r2SCAN meta-GGA run on rock-salt hafnium mononitride (Fm-3m) finished: D_calc = 13.80 g/cc, cohesive energy of the solid = 7.45 eV/atom, density of states at the Fermi level = 0.298 per eV per atom [lab value: density = 13.94 g/cm³ (cubic, theoretical density), cohesive energy = 371 kcal/mol]
r2SCAN+rVV10 run on Cs12Ag5BiCuTa5Te24 (F222) finished: theoretical bandgap = 0.41 eV
r2SCAN meta-GGA run on LiCaYMg3N4 (P1) finished: incompressibility = 120 GPa
r2SCAN meta-GGA run on Ti4Sn2O9 (P321) finished: incompressibility = 36 GPa
r2SCAN meta-GGA run on HfNTe (P4/nmm) finished: formation energy per atom = -1.21 eV/atom
HSE06 hybrid DFT run on Li2MgAl2S5 (P21) finished: theoretical smallest direct gap = 4.99 eV
r2SCAN meta-GGA run on Nb3VO10 (C2/m) finished: D_calc = 3.79 g/cc, cohesive energy of the solid = 6.46 eV/atom
r2SCAN meta-GGA run on Cd2ZnBeTe4 (I-4), H interstitial (H_i) (remark: may include the filling of a band) finished: E_bind (single H interstitial) = -1.87 eV
r2SCAN meta-GGA run on Ca4Ta2O9 (P3c1) finished: net magnetization = 0.00 μB per atom
r2SCAN meta-GGA run on HgBe4Te5 (I-4) finished: D_calc = 5.87 g/cc, E_hull (compound itself excluded from the hull) = 23 meV/atom, cohesive energy of the solid = 3.09 eV/atom
r2SCAN meta-GGA run on GaAlTeO6 (P42nm) finished: D_calc = 5.92 g/cc, E_hull (compound itself excluded from the hull) = 3 meV/atom, cohesive energy of the solid = 4.88 eV/atom
r2SCAN+rVV10 run on CsTa(PO4)2 (P-3) finished: formation energy per atom = -2.72 eV/atom
r2SCAN+U run on vanadia (P4/n) finished: D_calc = 3.41 g/cc, E_hull (compound itself excluded from the hull) = -61 meV/atom [lab value: V2O5 (rhombic, Pmmn): density = 3.357 g/cm³ (291 K)]
r2SCAN meta-GGA run on ordered W0.5Mo0.5O3 (P21), Cu interstitial (Cu_i) (remark: may include the filling of a band) finished: E_bind (single Cu interstitial) = -0.34 eV
r2SCAN+rVV10 run on Ag8Cd3MnSn4Te12SeS3 (Pm) finished: net magnetization = 0.00 μB per atom
derived from HSE06, and from the study of self-trapping (r2SCAN, with the carrier's self-interaction removed), with any spin-orbit correction run on AlV3O9 (C2/c) finished: theoretical Eg (incl. any SOC shift) − STH level depth = 2.82 eV